Calculated properties

Task: estimate the HSE06 on r2SCAN+rVV10 geometries result for an unsupported (100) nanosheet comprising 6 cationic layers of antipolar Pbca-ZrO₂ (10.1 × 5.3 × 5.1 Å cell setting, surface peroxide formed by adding 1 O per face per 27 Å² cell) (remark: this method missed its lab check; the k-mesh can miss a band edge).
Answer: ionisation energy (from the bulk band edge, mean of both faces) 8.57 eV

Task: estimate the HSE06 on r2SCAN geometries result for an O atom (bonded to 1 Ga and 3 Zn at 1.90 to 2.22 Å) in a-In–Ga–Zn–O with cation ratio In:Ga:Zn = 1:3:6 (sample 4, generated by quenching, no defect introduced) (remark: such values missed their lab check; a learned potential made the glass).
Answer: quadrupole coupling C_Q of ¹⁷O -2.80 MHz

Q: What does HSE06 on r2SCAN geometries give for cleavage fracture on (110) planes in cubic lithium fluoride (LiF) in Fm3̄m (stepped cut, 3.99 × 5.64 Å cell) (remark: not checked against measurements)?
A: The relaxed work of separation (both faces together, for the lowest structure found in r2SCAN) is 1.129 J/m².

Task: estimate the DFT-r2SCAN result for F at a vacancy trap on the Ti sublattice of tetragonal dititanium nitride (Ti₂N) in P4₂/mnm (fluorine with 5 Ti and 2 N in its coordination shell).
Answer: shortest F-Ti distance 2.08 Å, shortest F-N distance 2.49 Å and distance of F from the nearest ideal Ti site (a vacated one) 1.67 Å

Task: estimate the transition-state theory on RPBE//r2SCAN+rVV10 result for the reaction SiH4(g) → SiH3* + H* (dissociative adsorption) at the two atoms of one dimer (bare Ge and bare Ge) on clean Ge(001)-2x1 with its in-plane lattice constant changed by −1.5% (2.48 nm² supercell) (remark: r2SCAN+rVV10 missed its lab check on barriers).
Answer: log10 of the rate of crossing the barrier in s⁻¹ (from the gas at 1 Torr, per free site, 300 °C) -4.1, log10 of the rate of crossing the barrier in s⁻¹ (from the gas at 1 Torr, per free site, 400 °C) -3.0 and log10 of the rate of crossing the barrier in s⁻¹ (from the gas at 1 Torr, per free site, 500 °C) -2.1

Q: What does r2SCAN+rVV10 give for the reaction [C7H18NO2Si]* + Ru(tmm)(CO)3 → [C7H18NO2Si]Ru(tmm)(CO)2* + CO (Ru(tmm)(CO)3 = tricarbonyl(trimethylenemethane)ruthenium) at a full inhibitor layer of (3-aminopropyl)triethoxysilane (bound by APTES + H* → SiC7H18NO2* + C2H6O; 1.4 per nm²) on OH-terminated amorphous SiO₂ (4.1 OH nm⁻²) (surface cell area 1.45 nm²) (remark: not checked against measurements; one patch of a glass that a learned potential made; other bonds change too; the slab has a lower form)?
A: The reaction energy (from the separated reactants to the adsorbed products) is 0.29 eV and the reaction energy (from the separated reactants to the separated products) is 0.30 eV.

Task: estimate the DFT-r2SCAN result for a complex of Si at the Ga position and a missing O atom in monoclinic IGZO (InGaZnO₄) in P2/m (net charge +1, row-wise ordering of Ga and Zn, O lattice site surrounded by 2 Ga (d = 1.88–2.15 Å) and 2 Zn (d = 1.97 Å)) (remark: the vacancy's electrons may be shared out unevenly).
Answer: Bader charge of O (mean over 2 atoms 1.7 Å from the defect's centre) -1.50 e, Bader charge of O (one atom 1.8 Å from the defect's centre) -1.50 e, Bader charge of Ga (one atom 2.3 Å from the defect's centre) 1.26 e, Bader charge of Zn (one atom 2.3 Å from the defect's centre) 1.03 e, Bader charge of Zn (one atom 2.4 Å from the defect's centre) 1.04 e and Bader charge of O (one atom 2.9 Å from the defect's centre) -1.50 e

Q: What does optB88-vdW//rev-vdW-DF2 give for the surface reaction cyclo[C(CHCH₃)CHCHCHCH](ads) → cyclo[C(CHCH₂)CHCHCHCH](ads) + H(ads) on Rh(211) (remark: not checked against measurements)?
A: The reaction energy (each species adsorbed separately) is -0.28 eV.

Q: What does ωB97X-D3(BJ) give for gaseous BH2(CO)⁻ (singlet, anion of: carbonyldihydridoboron)?
A: The Hirshfeld charge on the B atom is -0.32 e, the Hirshfeld charge on each H atom is -0.12 e and the Hirshfeld charge on the carbonyl ligand is -0.44 e.

Q: What does transition-state theory on optB88-vdW//r2SCAN+rVV10 give for HfCl4 adsorbed on a full inhibitor layer of butanethiol (bound by BuSH → C4H9S* + H*; 2.5 per nm²) on clean (100)-oriented TiC surface (surface cell area 1.21 nm²) (remark: not checked against measurements; with estimated vibrations)?
A: The Arrhenius activation energy of molecular desorption (250 °C) is 2.47 eV, the log10 of the rate constant of molecular desorption in s⁻¹ (150 °C) is -11.7, the log10 of the rate constant of molecular desorption in s⁻¹ (250 °C) is -6.1 and the log10 of the rate constant of molecular desorption in s⁻¹ (350 °C) is -2.3.

Task: estimate the RPBE ΔSCF on r2SCAN+rVV10 geometries result for a surface Ti atom (bonded to 8 Si, and to Cl of the adsorbate; level with the adsorbate-free surface's top heavy atom; one of 3 alike) beside intact adsorbed Si2Cl6 on bare, unpassivated (001) surface of the C54 polymorph of TiSi₂ (adsorption density 0.64 nm⁻²) (remark: its lab check passed, but had no case like this; the thin slab distorts; the surface is metastable, as it has a lower form; partly dissociated, with a bond stretched by over 18%; its calibration, in a metal, may not carry over; at best metastable, as a reacted form is lower; a bond of the surface opens).
Answer: core-level Ti 2p3/2 binding energy (from the Fermi level, calibrated to one measured line) 453.93 eV

Task: estimate the DFT-HSE06 result for a complex of Nb at the Hf position and a missing O atom in monoclinic hafnium dioxide (4-coordinate O site, mean O–Hf bond length 2.20 Å, spin-only moments 2 μB (charge -1) and 1 μB (charge -2)).
Answer: transition level above valence band (-1/-2) 5.40 eV and transition level below conduction band (-1/-2) 0.32 eV

Task: estimate the HSE06 on r2SCAN geometries result for an O atom (bonded to 4 Zn; 3.59 Å from the defect) at an O vacancy holding two H (charge +2; as one H on metal and a hydroxyl; the missing O was bonded to 1 Ga and 3 Zn; nearest metals Ga at 1.9 Å, Zn at 1.9 Å, Zn at 2.1 Å, Zn at 2.8 Å and Zn at 3.3 Å) in amorphous Ga-Zn-O with Ga:Zn = 1:2 (remark: such values missed their lab check; a learned potential made the glass).
Answer: quadrupole coupling C_Q of ¹⁷O 1.81 MHz

Q: What does r2SCAN+rVV10 on rescaled rev-vdW-DF2 geometries give for substitutional Cl at the Co site 4.1 Å below the Al/Co-terminated CoAl(110) surface (remark: the same calculation in rev-vdW-DF2 missed its lab check on pure metals; the slab may have a lower magnetic state)?
A: The substitution energy (Cl taken from gaseous HCl minus ½ H2, Co returned to ferromagnetic solid Co) is 5.50 eV.

Task: estimate the ωB97M-V//ωB97X-D3(BJ) result for the gas-phase dissociative ionization e⁻ + Hf(NHMe)(OMe)3 → Hf(OMe)3 + NHMe⁺ (rearranged) + 2 e⁻ (remark: not checked against measurements).
Answer: thermochemical threshold energy at 0 K 10.13 eV

Task: estimate the one-shot HSE06 on r2SCAN+rVV10 orbitals and geometries result for a free-standing (110) film of 8 cation layers cut from cubic (fluorite, Fm-3m) CeO2 (with 4 H2O taken up on each face per 42 Å² cell) (remark: not checked against measurements; sensitive to the arrangement of H; the k-mesh can miss a band edge).
Answer: ionisation energy (mean of both faces) 7.20 eV

Task: estimate the ωB97X-D3(BJ) result for gaseous RuH3⁺ (triplet, rearranged, cation of: ruthenium trihydride).
Answer: Hirshfeld charge on the Ru atom 0.83 e, least positive Hirshfeld charge on one H atom 0.02 e, most positive Hirshfeld charge on one H atom 0.08 e, Hirshfeld spin population on the Ru atom 1.99, lowest Hirshfeld spin population on one H atom -0.01 and highest Hirshfeld spin population on one H atom 0.01

Q: What does DFT (LDA) give for ML NbOCl₂ (structure type: NbOI₂) (at +4% strain along the metal-oxygen chain axis with the other axis held, relaxed from a polar start) (remark: not checked against measurements)?
A: The lattice constant along the metal-oxygen chain axis is 3.974 Å, the lattice constant along the halogen-bridged axis is 6.590 Å, the thickness between its outer atomic planes is 3.82 Å, the metal dimerization (long minus short metal-metal distance across the halogen bridges) is 0.766 Å, the in-plane 2D polarization is 219 pC/m and the effective charge of a metal atom over its polar displacement is 9.0 e.

Q: What does r2SCAN+rVV10 give for the etch step (*Si)3SiBr + Br2(g) → (*Si)2SiBr2 + *SiBr (Br2 breaking the Si-Si back bond) on Si(111), with one H on each top Si atom (1.15 nm² cell) (remark: a ligand bridges two atoms, which the equation doesn't show; other bonds change too)?
A: The zero-point correction to the reaction energy (from the separated reactants to the product) is 0.00 eV.

Q: What does scalar-relativistic LDA give for an isolated pair of neutral Al and Au atoms (lowest electronic state found, head-on collision, by centre-of-mass energy) (remark: not checked against measurements)?
A: The distance of closest approach (at 1 eV) is 1.695 Å, the distance of closest approach (at 3 eV) is 1.632 Å, the distance of closest approach (at 10 eV) is 1.488 Å, the distance of closest approach (at 30 eV) is 1.291 Å, the distance of closest approach (at 100 eV) is 1.040 Å and the distance of closest approach (at 300 eV) is 0.802 Å.

Q: What does rev-vdW-DF2 give for monolayer MoSe₂ with an adsorbed Cu_6 cluster (without surface reaction) (remark: the same calculation in r2SCAN+rVV10 missed its lab check)?
A: The energy of the heaped or upright form less the flat-lying form is -0.15 eV.

Q: What does DFT-r2SCAN give for the fcc Cu(001) / Ni-terminated CsCl-type NiAl(001) junction (layers listed bottom to top, 5:4 commensurate supercell, up to 0.7% strain, close-packed directions misaligned by 27° between successive crystals) (remark: this method missed its lab check; an idealized interface; it has moments that may be an artifact)?
A: The work of adhesion (between the lower Cu and the upper NiAl) is 2.96 J/m².

Q: What does LAK on r2SCAN geometries give for a Ga atom (bonded to 4 O; 3.29 Å from the defect) at interstitial H (charge +1; as a hydroxyl; nearest metals Ga at 2.4 Å, In at 2.6 Å, In at 2.7 Å, In at 2.9 Å and In at 3.0 Å) in a-In–Ga–Zn–O with cation ratio In:Ga:Zn = 1:2:1 (remark: such values missed their lab check; a learned potential made the glass)?
A: The quadrupole coupling C_Q of ⁷¹Ga is 20.0 MHz.

Q: What does DFT-HSE06 give for Zn on Si's site in beta-Si3N4 in P63/m (charge -1, spin 1/2, about Cs symmetry, nucleus: Si with 4 N at 1.73 to 1.74 Å, 3.33 Å from the atom with the most spin, mean of 2 alike) (remark: the isotropic part lacks core polarization)?
A: The principal ²⁹Si hyperfine value (smallest in size) is 2.01 MHz, the principal ²⁹Si hyperfine value (middle in size) is 3.40 MHz and the principal ²⁹Si hyperfine value (largest in size) is 3.50 MHz.

Task: estimate the r2SCAN+rVV10 result for Y-substituted wurtzite GaN (33.3% cation-site substitution) ((0001) thin film under -2% biaxial strain, one quasirandom Ga₃₂Y₁₆N₄₈ supercell) (remark: not checked against measurements).
Answer: longitudinal sound speed along c at open circuit 6.72 km/s

Task: estimate the ωB97X-D3(BJ) result for gaseous B(CO) (name: carbonylboron).
Answer: B-C distance 1.410 Å

Q: What does r2SCAN+rVV10 give for an inhibitor layer of (dimethylamino)trimethylsilane (bound by SiMe3(NMe2) → SiC5H14N* + ½ H2) on clean (100)-oriented TiN surface (1.78 nm² supercell, coverage of 0.6 molecules/nm²) (remark: its electronic state is in doubt; this layer may not form)?
A: The mean length of the C-Ti bonds to the surface is 2.21 Å, the mean length of the N-Ti bonds to the surface is 2.41 Å, the mean Bader charge of a molecule's largest adsorbed fragment is -0.61 e and the change in the cell's dipole moment from the uninhibited surface (positive if its positive end points outward) is 0.04 e Å.

Q: What does ωB97M-V//r2SCAN+rVV10 give for the reaction Zr(CH3)2* + F* + Al(CH3)3(g) → Zr(CH3)3* + AlF(CH3)2(g) at a top Zr atom (originally bonded to 6 F) on non-crystalline ZrF₄ (1.39 nm² supercell) (remark: not checked against measurements; one site of one small amorphous model)?
A: The reaction energy of the ligand's uptake is 0.87 eV.

Q: What does DFT-r2SCAN give for an O atom (bonded to 2 Ga and 2 Zn; 3.23 Å from the defect) at an O vacancy holding one H (charge -1; as H on metal; the missing O was bonded to 4 Zn; nearest metals Zn at 1.4 Å, Zn at 1.6 Å, Zn at 1.8 Å, Zn at 2.2 Å and Zn at 3.6 Å) in amorphous Ga-Zn-O with Ga:Zn = 1:5 (remark: not checked against measurements; a learned potential made the glass; metals trap two of the electrons, and in HSE06 such forms are almost never as stable as charge +1; without the cell's charged background, about 0.2 eV higher per unit of positive charge; with the core hole its sign may differ)?
A: The initial-state O 1s binding-energy shift (relative to its element's mean in the defect-free film) is 0.44 eV and the initial-state O 1s binding-energy shift (relative to the same atom without the defect) is -0.27 eV.

Q: What does DD-PBE0 give for oxygen vacancy in amorphous In–Zn–O (In:Zn = 5:1) (independent structural model 1 with 174 atoms) (remark: a learned potential made the glass; not checked against measurements)?
A: The transition level below conduction band (+2/0, between each charge's most stable site) is -0.14 eV.

Task: estimate the r2SCAN-D4//PBE0-D3(BJ) result for the gas-phase reaction SiH2Br2 + H2O → SiHBr2(OH) + H2 (remark: not checked against measurements; the barrier from the reactants' complex may be much higher).
Answer: activation enthalpy at 298 K (one step, from separated reactants) 118.2 kJ/mol

Task: estimate the optB88-vdW//r2SCAN+rVV10 result for the reaction HfCp(NMe2)3 → Hf(C5H5)(NMe2)2* + NMe2* (HfCp(NMe2)3 = (cyclopentadienyl)tris(dimethylamido)hafnium) at a full inhibitor layer of CF3COOH (bound by CF3COOH → C2O2F3* + ½ H2; 6.3 per nm²), less one molecule per cell, on bare ruthenium(0001) (surface cell area 1.57 nm²) (remark: not checked against measurements; the inhibitors move aside, over an unknown barrier).
Answer: reaction energy (from the separated reactants to the adsorbed products) 0.89 eV